Simulation summary

With ωB97M-V/SMD//B3LYP-D4, we obtain for Si-Si bond cleavage in SiH(SiH3)2-SiH3 (a cluster model of silicon) by HF2⁻ in aqueous solution (associative pathway, 6 additional explicit waters, etchant concentration 1 mol/L) (remark: this method missed its lab check; no saddle was found, so a constrained structure stands in for it) an electronic energy of the second transition state relative to the separated reactants (Si-Si breaks) of 83.5 kJ/mol.